Simulation summary

aqueous cleavage of the Si-O bond of Si(OCH3)2(CH2OC(O)(CH2CH2CH3))-OCH3 by OH⁻, 3 extra explicit H2O, [etchant] = 1 M, associative pathway by B3LYP-D4/C-PCM (remark: this method missed its lab check) -> rise in G at 25 °C evaluated between the same two points as the ωB97M-V barrier 71.6 kJ/mol
Ag at the Σ3 (111)[1-10] symmetric tilt grain boundary in fcc Cu, one solute atom per 0.66 nm² by DFT (r2SCAN) (remark: not checked against measurements) -> solute energy at the most stable free-surface site on either side of the fracture, relative to substitutional solution in bulk Cu (negative = segregates) -0.58 eV